Computed values

AgY5 (space group No. 123) / DFT (r2SCAN) / formation energy: -0.06 eV/atom
RhCoV2 (space group No. 123) / DFT (r2SCAN) / formation energy: -0.21 eV/atom